DFT results

[r²SCAN+rVV10] a free-standing (001) film of 6 cation layers cut from polar orthorhombic (Pca21) Hf0.5Zr0.5O2, polar axis c, Hf and Zr in alternate planes, 1×2 cell, with 1 × (F⁻ added on the positive face and O replaced by F on the negative face) per 53 Å² cell (remark: not checked against measurements): average Bader charge on the cations of cation plane 1, counting from the surface with positive polarization charge = 2.62 e, average Bader charge on the cations of cation plane 2, counting from the surface with positive polarization charge = 2.66 e, average Bader charge on the cations of cation plane 3, counting from the surface with positive polarization charge = 2.66 e, average Bader charge on the cations of cation plane 4, counting from the surface with positive polarization charge = 2.67 e, average Bader charge on the cations of cation plane 5, counting from the surface with positive polarization charge = 2.67 e, average Bader charge on the cations of cation plane 6, counting from the surface with positive polarization charge = 2.61 e
[r²SCAN+rVV10] free-standing (101) slab of tetragonal (P42/nmc) ZrO2 with 5 cation layers, indices based on a 3.6 × 3.6 × 5.2 Å unit cell, F substituted for 4 O per 45 Å² on each face, 2 F per O removed (remark: not checked against measurements; it may have no barrier to the lower form; only metastable): ⟨q_Bader⟩ of cations in cation layer 1 (surface layer = 1, average of both faces) = 2.76 e, ⟨q_Bader⟩ of cations in cation layer 2 (surface layer = 1, average of both faces) = 2.68 e, ⟨q_Bader⟩ of cations in cation layer 3 (surface layer = 1, average of both faces) = 2.69 e
[r²SCAN+rVV10] slab model of the monoclinic HfO2 (100) surface (P21/c, free-standing, 6 cation layers), uncapped, biaxial strain: -3% (remark: not checked against measurements): ⟨q_Bader⟩ of cations in cation layer 1 (surface layer = 1, average of both faces) = 2.57 e, ⟨q_Bader⟩ of cations in cation layer 2 (surface layer = 1, average of both faces) = 2.64 e, ⟨q_Bader⟩ of cations in cation layer 3 (surface layer = 1, average of both faces) = 2.64 e